Simulation summary

[vdW-DF2] HF adsorbed on bare Ni(100), coverage 1.04 per nm², intact (remark: the same calculation in r2SCAN+rVV10 missed its lab check): adsorbate binding energy E_b (more negative = stronger binding) = -0.16 eV
[transition-state theory on optB88-vdW//r2SCAN+rVV10] non-crystalline HfO2 with 6.7 surface OH groups per square nanometer, reaction O-H* + HfCp(NMe2)3 → O-Hf(C5H5)(NMe2)2* + HNMe2 (HfCp(NMe2)3 = (cyclopentadienyl)tris(dimethylamido)hafnium) at a full inhibitor layer of butanoic acid (bound by nPrCOOH + OH* → C4H7O2* + H2O; 5.0 per nm²), supercell area 1.19 nm², p_gas = 10 Pa (remark: not checked against measurements; from a constrained structure, not a true saddle; one patch of a glass that a learned potential made; the final products' energy is unknown; with estimated vibrations): base-10 logarithm of the per-site net rate in s⁻¹ at 150 °C, assuming no competing reactions = -102.4, base-10 logarithm of the per-site net rate in s⁻¹ at 250 °C, assuming no competing reactions = -84.2, base-10 logarithm of the per-site net rate in s⁻¹ at 350 °C, assuming no competing reactions = -71.8
[r2SCAN] a-GaZnO (Ga:Zn = 1:1), 17 non-hydroxyl O atoms (those within 4 Å of the defect) at an O vacancy holding two H (charge +2; as one H on metal and a hydroxyl; the missing O was bonded to 2 Ga and 1 Zn; nearest metals Ga at 1.7 Å, Ga at 2.1 Å, Zn at 2.2 Å, Zn at 3.3 Å and Zn at 3.5 Å) (remark: not checked against measurements; a learned potential made the glass; without the cell's charged background, about 0.2 eV higher per unit of positive charge): average initial-state O 1s BE shift vs. the same atoms in the defect-free cell = 0.06 eV
[scalar-relativistic MP2] single gas-phase pair of neutral Ca and Rh atoms, pair energy minus the sum of the isolated-atom energies, lowest state found (remark: not checked against measurements): pair interaction energy at an interatomic distance of 1.3 Å = 22.49 eV
[DD-r2SCAN] c-silicon, substitutional antimony atom next to the nitrogen interstitial, N↑ − N↓ equivalent to 1 μB at q = +1 and 0 μB at q = 0: total mass-weighted distortion ΔQ (+1/0) = 4.72 amu^½ Å, largest shift in atomic position between the relaxed +1 and 0 charge states = 0.30 Å
[r2SCAN+rVV10//rev-vdW-DF2] H atom transfer from adsorbed CH3CH(CH3)NCHCNCH(CH3)CH3 to the Si-terminated NiSi2(111) surface, leaving CH3CH(CH3)NCHCNC(CH3)CH3* (remark: not checked against measurements): reaction energy with each species adsorbed separately = 0.28 eV
[PBEsol on HSE06 geometries] monoclinic InGaZnO4 (IGZO) (space group P2/m, monoclinic), osmium-for-gallium substitution, Ga and Zn ordered in rows, charge +3, spin 1, about Cs symmetry, nucleus: Zn with 4 O at 1.91 to 2.10 Å, 3.32 Å from the atom with the most spin, mean of 2 alike: quadrupole coupling constant of ⁶⁷Zn = 19.1 MHz, Voronoi atomic spin population ρ = 0.009 electrons
[HSE06] α-alumina, carbon-for-aluminum substitution, ground-state configuration in each charge state (remark: the supercell may bias an open shell's anisotropy; not checked against measurements): (0/-1) charge transition level above the VBM at -1.5% hydrostatic volume change = 5.081 eV, (0/-1) charge transition level above the VBM at +1.5% hydrostatic volume change = 4.992 eV, (0/-1) charge transition level above the VBM at -2% biaxial strain in the (001) plane = 5.240 eV, thermodynamic transition level ε(0/-1) relative to the valence band maximum, uniaxial stress along [100] giving -1% strain = 5.071 eV, thermodynamic transition level ε(0/-1) relative to the valence band maximum, uniaxial stress along [100] giving +1% strain = 4.963 eV